Crystal, Symmetry, Case, Theory, Remark, Result
NaTaO3, Pm-3m, on the lattice of NaUO3, GGA-PBEsol, -, "mean distance to the closest neighbouring atom 2.303 Å; ⟨dNN⟩ (Ta site, 6-fold coordination) 2.127 Å"
HgNiC4N4S4, "I-4, No. 82", -, r2SCAN meta-GGA, -, ΔHf 0.17 eV per atom
Ba2MgS2Br2, I4/mmm, -, HSE06 hybrid DFT, -, lattice parameter a 4.962 Å; c-axis lattice parameter 16.67 Å; theoretical density 4.232 g/cm^3; mean distance to the closest neighbouring atom 2.826 Å; minimum first-shell coordination distance d_min of Mg 2.481 Å; longest Mg–X distance (X = first-shell neighbor) 2.481 Å
Cd5MgSTe5, Pmm2, -, evGW0@r2SCAN, -, calculated E_gap 1.94 eV
URh2Ge2, "P4/nmm, No. 129", -, GGA-PBEsol, not the ground state, net magnetization 0.39 Bohr magnetons per atom
YbNiIn2, "Cmcm, No. 63", "under uniaxial strain of -3% in the [010] direction, other dimensions fixed", r2SCAN meta-GGA, -, mean distance to the closest neighbouring atom 2.684 Å; minimum first-shell coordination distance d_min of In 2.640 Å; longest In–X distance (X = first-shell neighbor) 3.348 Å
In2PbCl2Br2, "C2/m, No. 12", +2.4% equibiaxial strain in (001), rVV10, -, me* 0.47 m0
BaPbPCl, "R3m, No. 160", -, GGA-PBEsol, -, C13 14.83 GPa; C33 26.21 GPa; C44 11.77 GPa; νH 0.267; longitudinal wave speed cL in a polycrystal 2.770 km s⁻¹; vt (polycrystal) 1.562 km s⁻¹
Hg4CdS3Se2, "R3m, No. 160", -, r2SCAN meta-GGA, -, cell volume per atom 22.1 Å^3/atom
Mn3Cu5, "P2/m, No. 10", -, r2SCAN meta-GGA, -, electronic density of states near the Fermi level (within about 0.4 eV) 0.477 states/eV per atom; maximum atom-resolved spin moment 3.999 Bohr magnetons
Hf2PdNi3Al2, "P3m1, No. 156", -, GGA-PBEsol, -, ΔHf -0.70 eV per atom
WCoPt6, "Fmmm, No. 69", -, r2SCAN meta-GGA, -, calculated E_gap 0.00 eV
As4Se2S3, "C2/c, No. 15", -1.2% [100] uniaxial strain, HSE06+D3(BJ), doubtful, extinction coefficient κ (λ = 589 nm) 0.257
Ta3PdNi2, "P4/mmm, No. 123", -, MACE-MPA-0 (machine-learned potential), -, Hill shear modulus 58.24 GPa; E_Hill 159.2 GPa; C11 266.3 GPa; C12 160.5 GPa; C13 160.9 GPa; C33 291.8 GPa
Cs6OSe2, "P-3m1, No. 164", under 0.5 GPa, GGA-PBEsol, -, calculated minimum direct band gap 2.091 eV
Al4AsSb3, "I-42m, No. 121", -, optB88-vdW, -, orientationally averaged effective hole mass (harmonic average) 0.175 m0